Computed values

- Cs2TiBr4Cl2 (space group I4/mmm): r2SCAN+rVV10 formation energy -2.1 eV/atom
- ordered Hf0.75Zr0.25IrAs (space group P-43m): AM05 formation energy -0.9 eV/atom
- LaGe2TaO8 (space group I-4): r2SCAN+D3(BJ)-ATM formation energy -2.6 eV/atom
- InSc2Li (space group Cmcm): r2SCAN+rVV10+SOC formation energy -0.3 eV/atom
- La4C3 (space group I-43d): DFT-PBEsol formation energy 0.1 eV/atom
- Sr3BPO3 (space group P63/mmc): PBEsol+D3(BJ) formation energy -2.6 eV/atom
- ordered HgGe0.5Si0.5Bi2 (space group I-4): MACE-MPA-0 (machine-learned potential) formation energy 0.2 eV/atom
- Cu3K2RbAs2 (space group R-3m): DFT-PBEsol formation energy -0.3 eV/atom
- Al4BAs3Bi2 (space group R3m): PET-OMat-S (machine-learned potential) formation energy 0.1 eV/atom
- InSnAu4 (space group Cmmm): DFT-r2SCAN formation energy -0.1 eV/atom
- WTi3C4 (space group Amm2): TM formation energy -0.1 eV/atom
- Bi4RuMn (space group P2/m): DFT-r2SCAN (remark: not the ground state; doubtful) formation energy 0.1 eV/atom
- Ga2Co3B2 (space group Cmmm): DFT-r2SCAN formation energy -0.1 eV/atom
- Na2WO2F4 (space group C2/m): DFT-PBEsol formation energy -2.5 eV/atom
- Ba4H4ICl3 (space group I4mm): DFT-PBEsol formation energy -1.6 eV/atom
- AuCuC8N6 (space group Cm): r2SCAN+D3(BJ) (remark: doubtful: it relaxed to a cell whose proportions differ from the given one's by over 8%) formation energy 0.5 eV/atom